crystal, system, theory, remark, a_iso(¹¹⁹Sn) [MHz], axial component b of the tin-119 hyperfine tensor (A∥ = A_iso + 2b) [MHz]
rutile SnO2, "Cd incorporated on the Sn sublattice, charge +1, spin 3/2, about C1 symmetry, nucleus: Sn with 6 O at 1.99 to 2.12 Å, 2.12 Å from the atom with the most spin", PBEsol on HSE06 geometries, another electronic state than HSE06's; the isotropic part lacks core polarization, 57.1, 0.45